Computed values

compound; system; method; remark; initial-state O 1s core-level shift (CLS) from the mean O binding energy in the defect-free film [eV]; initial-state oxygen 1s core-electron binding energy minus that of the same atom without the defect [eV]
amorphous InGaZnO_x (In/Ga/Zn molar ratio 1/3/6); "O atom (of a hydroxyl; neighbours Zn at 1.98 Å (which has 4 O), Zn at 2.15 Å (5 O), In at 2.33 Å (6 O); H at 0.983 Å; 0.98 Å from the defect) at interstitial H (charge +1; as a hydroxyl; nearest metals Zn at 2.4 Å, Zn at 2.4 Å, Zn at 2.5 Å, In at 2.8 Å and Ga at 2.8 Å)"; r2SCAN meta-GGA; "not checked against measurements; a learned potential made the glass; includes a lasting rearrangement of the glass; without the cell's charged background, about 0.2 eV higher per unit of positive charge; with the core hole its sign may differ"; 0.78; 1.04
amorphous In-Ga-Zn oxide (In:Ga:Zn = 1:4:1); "O atom (bonded to 3 Ga and 1 Zn; 2.60 Å from the defect) at an O vacancy holding two H (charge +2; as one H on metal and a hydroxyl; the missing O was bonded to 1 In, 1 Ga and 1 Zn; nearest metals Ga at 2.0 Å, In at 2.2 Å, Zn at 2.2 Å, Ga at 3.2 Å and Ga at 3.8 Å)"; r2SCAN meta-GGA; "not checked against measurements; a learned potential made the glass; without the cell's charged background, about 0.2 eV higher per unit of positive charge; with the core hole its sign may differ"; 0.65; 0.41
amorphous Ga-Zn oxide (Ga:Zn = 1:2); "O atom (bonded to 1 Ga and 2 Zn; 3.19 Å from the defect) at an O vacancy holding two H (charge +2; as one H on metal and a hydroxyl; the missing O was bonded to 1 Ga and 3 Zn; nearest metals Ga at 1.7 Å, Zn at 2.1 Å, Zn at 2.3 Å, Zn at 2.9 Å and Ga at 3.4 Å)"; r2SCAN meta-GGA; "not checked against measurements; a learned potential made the glass; without the cell's charged background, about 0.2 eV higher per unit of positive charge; with the core hole its sign may differ"; 0.71; 0.45
a-InZnO (In:Zn = 5:1); "O atom (bonded to 4 In; 3.49 Å from the defect) at interstitial H (charge +1; as a hydroxyl; nearest metals Zn at 2.5 Å, Zn at 2.5 Å, In at 2.7 Å, In at 2.7 Å and In at 2.8 Å)"; r2SCAN meta-GGA; "not checked against measurements; a learned potential made the glass; without the cell's charged background, about 0.2 eV higher per unit of positive charge; with the core hole its sign may differ"; 0.12; -0.06
amorphous InGaZnO_x (In/Ga/Zn molar ratio 5/1/6); "O atom (neighbours Ga at 1.88 Å (which has 4 O), Ga at 1.88 Å (4 O), In at 2.37 Å (5 O), In at 2.48 Å (6 O); 2.46 Å from the defect) at interstitial H (charge -1; as H on metal; nearest metals In at 1.8 Å, Ga at 2.2 Å, Zn at 2.6 Å, Zn at 2.7 Å and Ga at 2.9 Å)"; r2SCAN meta-GGA; "not checked against measurements; a learned potential made the glass; usually not the lowest form at this charge; without the cell's charged background, about 0.2 eV higher per unit of positive charge; with the core hole its sign may differ"; 0.55; -0.33
a-InGaO (In:Ga = 1:5); "O atom (bonded to 1 In and 2 Ga; 2.38 Å from the defect) at an O vacancy with one H 2.9 Å away (charge -1; as H on metal; the missing O was bonded to 4 Ga; the metals nearest to the vacant site are Ga at 1.4 Å, Ga at 1.5 Å, Ga at 2.4 Å, Ga at 3.5 Å and Ga at 3.8 Å)"; r2SCAN meta-GGA; "not checked against measurements; a learned potential made the glass; metals trap two of the electrons, and in HSE06 such forms are almost never as stable as charge +1; without the cell's charged background, about 0.2 eV higher per unit of positive charge; with the core hole its sign may differ"; -0.05; 0.24
a-InGaO (In:Ga = 1:2); "O atom (bonded to 3 Ga; 3.88 Å from the defect) at interstitial H (charge -1; as H on metal; nearest metals Ga at 1.6 Å, Ga at 2.0 Å, Ga at 2.9 Å, Ga at 3.0 Å and In at 3.1 Å)"; r2SCAN meta-GGA; "not checked against measurements; a learned potential made the glass; usually not the lowest form at this charge; without the cell's charged background, about 0.2 eV higher per unit of positive charge; with the core hole its sign may differ"; 0.56; -0.19
a-InZnO (In:Zn = 1:5); "O atom (bonded to 1 In and 2 Zn; 3.62 Å from the defect) at an O vacancy holding one H (charge -1; as H on metal; the missing O was bonded to 4 Zn; nearest metals Zn at 1.7 Å, Zn at 1.8 Å, Zn at 1.9 Å, Zn at 2.1 Å and Zn at 3.2 Å)"; r2SCAN meta-GGA; "not checked against measurements; a learned potential made the glass; it may ionize in a larger cell; metals trap two of the electrons, and in HSE06 such forms are almost never as stable as charge +1; without the cell's charged background, about 0.2 eV higher per unit of positive charge; with the core hole its sign may differ"; -0.43; -0.13
amorphous InGaZnO_x (In/Ga/Zn molar ratio 2/3/1); "O atom (bonded to 2 In and 1 Zn; 2.76 Å from the defect) at interstitial H (charge +1; as a hydroxyl; nearest metals Zn at 2.5 Å, Ga at 2.6 Å, In at 2.6 Å, In at 2.7 Å and In at 2.7 Å)"; r2SCAN meta-GGA; "not checked against measurements; a learned potential made the glass; without the cell's charged background, about 0.2 eV higher per unit of positive charge; with the core hole its sign may differ"; -0.36; 0.06
a-InZnO (In:Zn = 2:1); "O atom (bonded to 1 In and 2 Zn; 2.63 Å from the defect) at interstitial H (charge -1; as a hydroxyl; nearest metals Zn at 2.3 Å, Zn at 2.4 Å, Zn at 2.7 Å, In at 2.7 Å and In at 3.0 Å)"; r2SCAN meta-GGA; "not checked against measurements; a learned potential made the glass; it may ionize in a larger cell; metals trap two of the electrons, and in HSE06 such forms are almost never as stable as charge +1; without the cell's charged background, about 0.2 eV higher per unit of positive charge; with the core hole its sign may differ"; -0.33; 0.43
amorphous In-Zn oxide (In:Zn = 1:1); "O atom (of a hydroxyl; neighbours In at 2.26 Å (which has 5 O), In at 2.27 Å (6 O), In at 2.37 Å (6 O); H at 0.978 Å; 0.98 Å from the defect) at interstitial H (charge +1; as a hydroxyl; nearest metals In at 2.6 Å, In at 2.7 Å, In at 2.7 Å, In at 2.8 Å and In at 2.9 Å)"; r2SCAN meta-GGA; "not checked against measurements; a learned potential made the glass; without the cell's charged background, about 0.2 eV higher per unit of positive charge; with the core hole its sign may differ"; 1.33; 1.57
amorphous InGaZnO_x (In/Ga/Zn molar ratio 5/1/3); "O atom (bonded to 3 In and 1 Zn; 2.76 Å from the defect) at an O vacancy with one H 2.5 Å away (charge -1; as H on metal; the missing O was bonded to 3 In and 1 Zn; the metals nearest to the vacant site are In at 1.6 Å, In at 1.8 Å, Zn at 2.7 Å, In at 2.7 Å and In at 3.3 Å)"; r2SCAN meta-GGA; "not checked against measurements; a learned potential made the glass; metals trap two of the electrons, and in HSE06 such forms are almost never as stable as charge +1; without the cell's charged background, about 0.2 eV higher per unit of positive charge; with the core hole its sign may differ"; 0.17; 0.06
amorphous InGaZnO_x (In/Ga/Zn molar ratio 1/1/2); "O atom (bonded to 1 Ga and 2 Zn; to 2 Ga and 1 Zn without the defect; 3.57 Å from the defect) at an O vacancy with one H 2.1 Å away (charge -1; as H on metal; the missing O was bonded to 2 Ga and 1 Zn; the metals nearest to the vacant site are Ga at 1.4 Å, Ga at 1.4 Å, Zn at 2.1 Å, In at 3.1 Å and Zn at 3.1 Å)"; r2SCAN meta-GGA; "not checked against measurements; a learned potential made the glass; metals trap two of the electrons, and in HSE06 such forms are almost never as stable as charge +1; without the cell's charged background, about 0.2 eV higher per unit of positive charge; with the core hole its sign may differ"; -0.55; -0.32
amorphous InGaZnO_x (In/Ga/Zn molar ratio 4/1/1); "O atom (bonded to 2 In and 1 Ga; 2.30 Å from the defect) at interstitial H (charge +1; as a hydroxyl; nearest metals Ga at 2.3 Å, Ga at 2.6 Å, In at 2.7 Å, Zn at 3.2 Å and In at 3.2 Å)"; r2SCAN meta-GGA; "not checked against measurements; a learned potential made the glass; without the cell's charged background, about 0.2 eV higher per unit of positive charge; with the core hole its sign may differ"; -0.14; 0.10
amorphous In-Ga-Zn oxide (In:Ga:Zn = 3:1:2); "O atom (bonded to 4 In; 2.69 Å from the defect) at interstitial H (charge -1; as H on metal; nearest metals Zn at 1.7 Å, In at 1.9 Å, In at 2.2 Å, In at 2.8 Å and In at 3.2 Å)"; r2SCAN meta-GGA; "not checked against measurements; a learned potential made the glass; usually not the lowest form at this charge; without the cell's charged background, about 0.2 eV higher per unit of positive charge; with the core hole its sign may differ"; -0.15; -0.08
a-In₂O₃; "O atom (neighbours In at 2.10 Å (which has 4 O), In at 2.17 Å (5 O), In at 2.24 Å (6 O), In at 2.41 Å (5 O); 2.57 Å from the defect) at an O vacancy (charge +2; the missing O was bonded to 3 In; nearest metals In at 2.2 Å, In at 2.4 Å, In at 2.6 Å, In at 3.0 Å and In at 3.4 Å)"; r2SCAN meta-GGA; "not checked against measurements; a learned potential made the glass; without the cell's charged background, about 0.2 eV higher per unit of positive charge; with the core hole its sign may differ"; 1.34; 0.83
a-Ga₂O₃; "O atom (bonded to 3 Ga; 2.56 Å from the defect) at an O vacancy (charge 0; the missing O was bonded to 4 Ga; nearest metals Ga at 2.0 Å, Ga at 2.1 Å, Ga at 2.3 Å, Ga at 2.3 Å and Ga at 3.1 Å)"; r2SCAN meta-GGA; "not checked against measurements; a learned potential made the glass; with the core hole its sign may differ"; 0.28; 0.14
amorphous InGaZnO_x (In/Ga/Zn molar ratio 1/3/2); "O atom (bonded to 2 Ga and 1 Zn; 2.78 Å from the defect) (the lower in shift of 2 such) at interstitial H (charge +1; as a hydroxyl; nearest metals Ga at 2.3 Å, Ga at 2.4 Å, Zn at 2.5 Å, Zn at 2.9 Å and Ga at 3.1 Å)"; r2SCAN meta-GGA; "not checked against measurements; a learned potential made the glass; includes a lasting rearrangement of the glass; without the cell's charged background, about 0.2 eV higher per unit of positive charge; with the core hole its sign may differ"; 0.14; 0.10
a-GaZnO (Ga:Zn = 1:1); "O atom (bonded to 2 Ga and 1 Zn; 3.11 Å from the defect) at interstitial H (charge -1; as a hydroxyl; nearest metals Ga at 2.3 Å, Zn at 2.4 Å, Zn at 2.6 Å, Zn at 2.7 Å and Zn at 2.9 Å)"; r2SCAN meta-GGA; "not checked against measurements; a learned potential made the glass; metals trap two of the electrons; without the cell's charged background, about 0.2 eV higher per unit of positive charge; with the core hole its sign may differ"; -0.04; -0.12
a-GaZnO (Ga:Zn = 1:5); "O atom (bonded to 1 Ga and 3 Zn; 2.49 Å from the defect) (the higher in shift of 2 such) at an O vacancy holding one H (charge +1; as H on metal; the missing O was bonded to 5 Zn; nearest metals Zn at 1.9 Å, Zn at 2.3 Å, Zn at 2.3 Å, Zn at 2.4 Å and Zn at 2.7 Å)"; r2SCAN meta-GGA; "not checked against measurements; a learned potential made the glass; without the cell's charged background, about 0.2 eV higher per unit of positive charge; with the core hole its sign may differ"; 0.51; 0.34
amorphous Ga-Zn oxide (Ga:Zn = 2:1); "O atom (bonded to 3 Ga; 3.23 Å from the defect) at an O vacancy (charge +2; the missing O was bonded to 3 Ga; nearest metals Ga at 1.7 Å, Ga at 1.9 Å, Ga at 2.5 Å, Ga at 3.3 Å and Zn at 3.3 Å)"; r2SCAN meta-GGA; "not checked against measurements; a learned potential made the glass; includes a lasting rearrangement of the glass; without the cell's charged background, about 0.2 eV higher per unit of positive charge; with the core hole its sign may differ"; -0.01; -0.02
amorphous InGaZnO_x (In/Ga/Zn molar ratio 1/2/1); "O atom (of a hydroxyl; neighbours Ga at 1.99 Å (which has 5 O), Zn at 2.25 Å (4 O), In at 2.28 Å (6 O); H at 1.003 Å; 1.0 Å from the defect) at interstitial H (charge +1; as a hydroxyl; nearest metals Zn at 2.3 Å, In at 2.4 Å, Ga at 2.6 Å, In at 2.6 Å and Ga at 2.8 Å)"; r2SCAN meta-GGA; "not checked against measurements; a learned potential made the glass; without the cell's charged background, about 0.2 eV higher per unit of positive charge; with the core hole its sign may differ"; 0.66; 0.91
amorphous In-Ga-Zn oxide (In:Ga:Zn = 10:1:1); "O atom (bonded to 3 In; 3.06 Å from the defect) at an O vacancy holding one H (charge +1; as H on metal; the missing O was bonded to 2 In and 1 Ga; nearest metals Ga at 2.0 Å, In at 2.3 Å, In at 2.7 Å, Zn at 3.7 Å and Ga at 3.8 Å)"; r2SCAN meta-GGA; "not checked against measurements; a learned potential made the glass; without the cell's charged background, about 0.2 eV higher per unit of positive charge; with the core hole its sign may differ"; 0.41; 0.31
amorphous InGaZnO_x (In/Ga/Zn molar ratio 2/1/2); "O atom (bonded to 1 In, 1 Ga and 2 Zn; 3.18 Å from the defect) at interstitial H (charge -1; as H on metal; nearest metals Zn at 1.7 Å, Zn at 1.8 Å, In at 3.0 Å, Ga at 3.0 Å and In at 3.2 Å)"; r2SCAN meta-GGA; "not checked against measurements; a learned potential made the glass; usually not the lowest form at this charge; without the cell's charged background, about 0.2 eV higher per unit of positive charge; with the core hole its sign may differ"; 0.16; 0.13